Crystal; Case; Method; Remark; Mean ΔE_r per molecule [eV]
amorphous HfO2 with 6.7 OH per nm²; full inhibitor layer of (dimethylamino)dimethyl(octyl)silane (bound by SiMe2(nOct)(NMe2) + H* → SiC10H23* + C2H7N), 1.19 nm² cell, 2.5 molecules per nm²; r2SCAN+rVV10; "this method missed its lab check on layers' densities and losses; one patch of a glass that a learned potential made; sensitive to the site; this layer may not form"; -1.21